Calculated properties

Q: What does r2SCAN shifted to the HSE06 gap give for SrRh2O6 (space group P-31m)?
A: The no(589 nm) is 2.54 and the index of refraction along c at a wavelength of 589 nm is 2.18.

Task: estimate the r2SCAN+rVV10 shifted to the HSE06 gap result for CsRbTl2Br8 (space group I-4).
Answer: no(589 nm) 1.96 and index of refraction along c at a wavelength of 589 nm 1.94